crystal  space group  functional  shear elastic modulus [GPa]  modulus of elasticity [GPa]
PdO2  Pnma  r2SCAN+rVV10  67  174